Simulation summary

We ran hybrid DFT (HSE06) on the K_i–Zr_Si complex in low quartz (silica) (charge 0, spin 1/2, about C1 symmetry, nucleus: Zr with 4 O at 1.98 to 2.03 Å, part of the defect and with the most spin) (remark: hardly checked against measurements for such a metal; this charge is never the stable one; much of the isotropic part may be the PAW potential's error; the isotropic part is numerically unsure by about 3 MHz; the orbital term is left out, and may be large; the isotropic part lacks core polarization) and found that its principal ⁹¹Zr hyperfine value (smallest in size) is -345 MHz, its principal ⁹¹Zr hyperfine value (middle in size) is -352 MHz and its principal ⁹¹Zr hyperfine value (largest in size) is -369 MHz.
When the Sr_Hf–N_O complex in ordered Hf0.5Zr0.5O2 (Pc) (polar orthorhombic phase, Hf and Zr in alternate (001) planes, charge 0, spin 1/2, on the O site with 2 Hf and 1 Zr at a mean 2.11 Å, about C1 symmetry, nucleus: Zr with 6 O at 1.99 to 2.26 Å and 1 N at 2.19 Å, 2.19 Å from the atom with the most spin) is calculated with hybrid DFT (HSE06) (remark: the isotropic part is numerically unsure by about 3 MHz; the isotropic part lacks core polarization), the principal ⁹¹Zr hyperfine value (smallest in size) is 7.80 MHz, the principal ⁹¹Zr hyperfine value (middle in size) is 8.33 MHz and the principal ⁹¹Zr hyperfine value (largest in size) is 9.75 MHz.
When the Y_Zr–C_O complex in monoclinic zirconia (charge 0, spin 1/2, on the O site with 3 Zr at a mean 2.09 Å, about C1 symmetry, nucleus: Zr with 6 O at 2.09 to 2.31 Å and 1 C at 2.25 Å, 2.25 Å from the atom with the most spin) is calculated with hybrid DFT (HSE06) (remark: the isotropic part is numerically unsure by about 3 MHz; the isotropic part lacks core polarization), the principal ⁹¹Zr hyperfine value (smallest in size) is 8.80 MHz, the principal ⁹¹Zr hyperfine value (middle in size) is 12.5 MHz and the principal ⁹¹Zr hyperfine value (largest in size) is 13.1 MHz.